First-principles data

Q: What does HSE give for a B(Si) center in zircon (ZrSiO₄) (1 out of 8)?
A: The energy of substitution is 4.52 eV.

Q: What does PET-OMAD-S (machine-learned potential) give for a Mg(Cr) center (14-fold site) in A15 chromium metal (1 out of 32)?
A: The energy of substitution is 2.26 eV.

Task: estimate the mBEEF result for a neutral Ru-on-Pt antisite in RuCo2PtAl4 (space group R-3m) (32-atom cell, from the pure elements) (remark: doubtful: it includes the strain energy of another functional's geometry).
Answer: formation energy 0.16 eV

Q: What does r²SCAN give for Sn₄Si₃C (space group Cm)?
A: The volume per atom is 24.4 Å3/atom.

Task: estimate the GGA-PBEsol result for the (101̄0) Ir₅Co surface (space group P6̄2m) (thickness t = 8.1 Å) (remark: not the ground state).
Answer: work function φ 5.12 eV

Q: What does r2SCAN+SOC give for a 2D sheet of Hf₃TiS₈ (space group R3̄m) (1-layer slab)?
A: The electron affinity is 5.51 eV.

Task: estimate the GGA-PBEsol result for the (101̄0) In₄PAs₃ surface (space group R3̄m) (thickness t = 3.4 Å) (remark: doubtful).
Answer: density of states within about 0.2 eV of the Fermi energy 0.429 states/eV per atom

Task: estimate the mBEEF result for a Ge(V) center in CsCl-type VRu (x_Ge = 25%) (remark: doubtful: the cells may be in different spin or electronic states, so their differences needn't come from the stated change).
Answer: density of states within about 0.4 eV of the Fermi energy 0.710 states/eV per atom

Q: What does PBEsol+D3(BJ) give for a neutral Mg(Al) center in MgLuAlO₄ (space group R3m) (28-atom cell, chemical potentials of the pure elements) (remark: doubtful: it includes the strain energy of another functional's geometry)?
A: The formation energy is 2.73 eV.

Q: What does HSE give for InAlSe2 (space group P-1)?
A: The computed minimum direct energy gap is 1.374 eV.

Q: What does PBEsol+SOC give for the (100) UAsTe surface (space group P4/nmm) (thickness t = 6.1 Å)?
A: The density of states within about 0.2 eV of the Fermi energy is 2.001 states/eV per atom, the largest atomic spin magnetic moment is 2.087 Bohr magnetons and the maximum magnitude of the site-projected orbital moment is 2.838 Bohr magnetons.

Task: estimate the HSE result for the (11-20) surface of Cd3Hg2STe4 (space group R3m) (6.8 Å film).
Answer: mean NN distance 2.704 Å, distance between the top and bottom atomic planes of the slab 5.057 Å and shortest interatomic contact 2.482 Å